Calculated properties

Ni4Al5 (No. 2) by MACE-MPA-0 (machine-learned potential) => formation energy -0.52 eV per atom
CsRbLi2SiO4 (No. 2) by DFT-PBEsol => formation energy -2.28 eV per atom
Zr4MoIr3 (No. 139) by AM05 (remark: doubtful: it includes the strain energy of another functional's geometry) => formation energy -0.66 eV per atom
C10H10Au2Cl2N2Se2 (No. 2) by rVV10 => formation energy -0.05 eV per atom
Mn2Ni3AlS8 (No. 166) by DFT-HSE06 => formation energy -0.76 eV per atom
TiCo2Ni (No. 119) by DFT-PBEsol => formation energy -0.29 eV per atom
Cu2SnAs2 (No. 122) by DFT-PBEsol => formation energy 0.16 eV per atom
W2Pt2S6TeSe (No. 8) by DFT-r2SCAN (remark: doubtful: it includes the strain energy of another functional's geometry) => formation energy -0.41 eV per atom
Na2RbAsF6 (No. 225) by LAK => formation energy -2.42 eV per atom
Y2BiN2 (I4/mmm) by DFT-r2SCAN => formation energy -0.93 eV per atom
AgZn2GaTe4 (No. 121) by DFT-r2SCAN => formation energy -0.45 eV per atom
MnRu4Ge3 (I4/mmm) by DFT-HSE06 => formation energy -0.41 eV per atom
Ru6BSi2 (P-62m) by SOGGA => formation energy -0.33 eV per atom
Mn7CuN2 (No. 123) by DFT-PBEsol (remark: doubtful) => formation energy -0.20 eV per atom
B2PAs (No. 122) by DFT-HSE06 => formation energy -0.31 eV per atom
Ca2ZnSb2 (No. 12) by SevenNet-l3i5 (machine-learned potential) => formation energy -0.74 eV per atom
CoAsO4 (No. 10) by RPA@r2SCAN => formation energy -1.25 eV per atom
ScTaN2O (No. 69) by SCAN (remark: doubtful: it includes the strain energy of another functional's geometry) => formation energy -1.92 eV per atom
inverse Heusler Mn2FeGa (No. 216) by DFT-PBEsol (remark: doubtful) => formation energy -0.11 eV per atom
orthorhombic Sb2Se3 by mBEEF (remark: doubtful: it includes the strain energy of another functional's geometry) => formation energy -0.18 eV per atom [observed: formation enthalpy -0.2668 eV/atom (298.15 K, weighted average of two determinations, calorimetry)]
Al7P2N3Sb2 (No. 8) by DFT-PBEsol => formation energy -0.53 eV per atom
CsNbCl3 (No. 194) by DFT-r2SCAN => formation energy -1.63 eV per atom
TaCo2Cu (No. 225) by DFT-PBEsol => formation energy -0.14 eV per atom
MnFe5Ni2 (No. 123) by SOGGA (remark: doubtful: it includes the strain energy of another functional's geometry) => formation energy 0.16 eV per atom